DFT results

Within r²SCAN, hexagonal SiC (4H, P6₃mc) containing 7.6×10²⁰ N atoms/cm³ in place of 1.56% of the Si atoms (periodic array of neutral dopants, site beside 4 C (quasi-cubic), at the undoped r2SCAN lattice, site symmetry m, no spin-orbit coupling) (remark: not checked against measurements; another form is close in energy, and other methods may prefer it) is found to have a theoretical mean energy of the second-lowest minority-spin impurity band in the gap (above the valence band edge) of 1.99 eV, a theoretical bottom of the second-lowest minority-spin impurity band in the gap (above the valence band edge) of 1.74 eV, a theoretical top of the second-lowest minority-spin impurity band in the gap (above the valence band edge) of 2.11 eV, a filling of the second-lowest minority-spin impurity band in the gap of 0.0 %, a share on N of the second-lowest minority-spin impurity band in the gap of 26 % and a projection of the second-lowest minority-spin in-gap impurity band onto the atoms adjacent to N of 31 %. Al-doped 4H-SiC (P6₃mc, 1.3×10²¹ cm⁻³, 2.78% of C sites substituted) (periodic array of neutral dopants, site beside 4 Si (quasi-cubic), at the undoped r2SCAN lattice, site symmetry 3m, no spin-orbit coupling) was studied in LAK on r²SCAN geometries (remark: not checked against measurements; another form is close in energy, and other methods may prefer it), where its theoretical mean energy of the second-lowest minority-spin impurity band in the gap (above the valence band edge) equals 1.42 eV, its theoretical bottom of the second-lowest minority-spin impurity band in the gap (above the valence band edge) equals 1.11 eV, its theoretical top of the second-lowest minority-spin impurity band in the gap (above the valence band edge) equals 2.05 eV, its filling of the second-lowest minority-spin impurity band in the gap equals 81 %, its share on Al of the second-lowest minority-spin impurity band in the gap equals 22 % and its projection of the second-lowest minority-spin in-gap impurity band onto the atoms adjacent to Al equals 32 %. hexagonal SiC (4H, P6₃mc) containing 7.6×10²⁰ Ga atoms/cm³ in place of 1.56% of the C atoms (periodic array of neutral dopants, site beside 4 Si (hexagonal), at the undoped r2SCAN lattice, site symmetry 3m, no spin-orbit coupling) was studied in TASK on r²SCAN geometries (remark: not checked against measurements; another form is close in energy, and other methods may prefer it), where its theoretical mean energy of the second-lowest minority-spin impurity band in the gap (above the valence band edge) equals 1.33 eV, its theoretical bottom of the second-lowest minority-spin impurity band in the gap (above the valence band edge) equals 1.06 eV, its theoretical top of the second-lowest minority-spin impurity band in the gap (above the valence band edge) equals 1.55 eV, its filling of the second-lowest minority-spin impurity band in the gap equals 50 %, its share on Ga of the second-lowest minority-spin impurity band in the gap equals 31 % and its projection of the second-lowest minority-spin in-gap impurity band onto the atoms adjacent to Ga equals 25 %. Within TASK on r²SCAN geometries, 3C-SiC (F-43m) containing 1.5×10²¹ cm⁻³ of substitutional In_C (3.12% of the C sublattice) (periodic array of neutral dopants, at the undoped r2SCAN lattice, no spin-orbit coupling) (remark: not checked against measurements) is found to have a theoretical mean energy of the second-lowest minority-spin impurity band in the gap (above the valence band edge) of 2.05 eV, a theoretical bottom of the second-lowest minority-spin impurity band in the gap (above the valence band edge) of 1.92 eV, a theoretical top of the second-lowest minority-spin impurity band in the gap (above the valence band edge) of 2.29 eV, a filling of the second-lowest minority-spin impurity band in the gap of 51 %, a share on In of the second-lowest minority-spin impurity band in the gap of 32 % and a projection of the second-lowest minority-spin in-gap impurity band onto the atoms adjacent to In of 25 %. 4H-SiC (P63mc) with N on 2.78% of the Si sites (1.3×10²¹ cm⁻³) (periodic array of neutral dopants, site beside 4 C (quasi-cubic), at the undoped r2SCAN lattice, site symmetry m, no spin-orbit coupling) was studied in TASK on r²SCAN geometries (remark: not checked against measurements; another form is close in energy, and other methods may prefer it; the valence band edge is ill-defined), where its theoretical mean energy of the second-lowest minority-spin impurity band in the gap (above the valence band edge) equals 2.18 eV, its theoretical bottom of the second-lowest minority-spin impurity band in the gap (above the valence band edge) equals 1.75 eV, its theoretical top of the second-lowest minority-spin impurity band in the gap (above the valence band edge) equals 2.43 eV, its filling of the second-lowest minority-spin impurity band in the gap equals 0.0 %, its share on N of the second-lowest minority-spin impurity band in the gap equals 30 % and its projection of the second-lowest minority-spin in-gap impurity band onto the atoms adjacent to N equals 32 %. GaN (P63mc) with Si on 2.78% of the N sites (1.2×10²¹ cm⁻³) (periodic array of neutral dopants, at the undoped r2SCAN lattice, no spin-orbit coupling) was studied in LAK on r²SCAN geometries (remark: not checked against measurements; the valence band edge is ill-defined), where its theoretical mean energy of the second-lowest minority-spin impurity band in the gap (above the valence band edge) equals 1.25 eV, its theoretical bottom of the second-lowest minority-spin impurity band in the gap (above the valence band edge) equals 1.13 eV, its theoretical top of the second-lowest minority-spin impurity band in the gap (above the valence band edge) equals 1.42 eV, its filling of the second-lowest minority-spin impurity band in the gap equals 13 %, its share on Si of the second-lowest minority-spin impurity band in the gap equals 23 % and its projection of the second-lowest minority-spin in-gap impurity band onto the atoms adjacent to Si equals 27 %.